Calculated properties

r2SCAN run on Zr2Co (space group I4/mcm) finished: colour CIELAB (L*) = 82, colour CIELAB (a*) = -2, colour CIELAB (b*) = 5, colour CIELAB (C*) = 5
r2SCAN run on FeCoAlB2 (space group Amm2) finished: colour CIELAB (L*) = 70, colour CIELAB (a*) = 4, colour CIELAB (b*) = 1, colour CIELAB (C*) = 4
r2SCAN run on Pd2AuSe3 (space group P-3m1) finished: colour CIELAB (L*) = 83, colour CIELAB (a*) = 0.00, colour CIELAB (b*) = 0.00, colour CIELAB (C*) = 0.00
r2SCAN run on hexagonal Sc3Ru3AsP2 (space group P-62m) finished: colour CIELAB (L*) = 74, colour CIELAB (a*) = 3, colour CIELAB (b*) = -1, colour CIELAB (C*) = 4
r2SCAN run on monoclinic Pd4SnSb (space group C2/m) finished: colour CIELAB (L*) = 78, colour CIELAB (a*) = 3, colour CIELAB (b*) = 5, colour CIELAB (C*) = 5
r2SCAN run on hexagonal Mg4IrPdGe2 (space group P-6m2) finished: colour CIELAB (L*) = 77, colour CIELAB (a*) = 1, colour CIELAB (b*) = 4, colour CIELAB (C*) = 4
r2SCAN run on cubic CaNi4Ag (space group F-43m) finished: colour CIELAB (L*) = 81, colour CIELAB (a*) = -2, colour CIELAB (b*) = 1, colour CIELAB (C*) = 2
r²SCAN+rVV10 run on tetragonal LaSbTe (space group P4/nmm) finished: colour CIELAB (L*) = 59, colour CIELAB (a*) = 2, colour CIELAB (b*) = -13, colour CIELAB (C*) = 13
r2SCAN run on Mn2Co2NiPtGa2 (space group P-4m2) finished: colour CIELAB (L*) = 76, colour CIELAB (a*) = -1, colour CIELAB (b*) = 5, colour CIELAB (C*) = 5
r²SCAN+rVV10 run on trigonal AuInSb (space group P3m1) finished: colour CIELAB (L*) = 91, colour CIELAB (a*) = 0.00, colour CIELAB (b*) = -2, colour CIELAB (C*) = 2
r2SCAN run on trigonal PdPt3Cu2 (space group P-3m1) finished: colour CIELAB (L*) = 86, colour CIELAB (a*) = 1, colour CIELAB (b*) = 4, colour CIELAB (C*) = 4
r2SCAN run on tetragonal ZrRh5Ga4 (space group P4/mmm) finished: colour CIELAB (L*) = 76, colour CIELAB (a*) = 0.00, colour CIELAB (b*) = 2, colour CIELAB (C*) = 2
r²SCAN+rVV10 run on tetragonal KIrP (space group P4/nmm) finished: colour CIELAB (L*) = 56, colour CIELAB (a*) = 1, colour CIELAB (b*) = -15, colour CIELAB (C*) = 15
r2SCAN run on tetragonal ordered CaPt2In0.5Al1.5 (space group P-4m2) finished: colour CIELAB (L*) = 85, colour CIELAB (a*) = -2, colour CIELAB (b*) = 7, colour CIELAB (C*) = 8
r2SCAN run on orthorhombic Ca2Ni2Rh3B4 (space group Fmmm) finished: colour CIELAB (L*) = 76, colour CIELAB (a*) = -2, colour CIELAB (b*) = 8, colour CIELAB (C*) = 8
r2SCAN run on rhombohedral Zr5C3N2 (space group R-3m) finished: colour CIELAB (L*) = 55, colour CIELAB (a*) = 5, colour CIELAB (b*) = -10, colour CIELAB (C*) = 11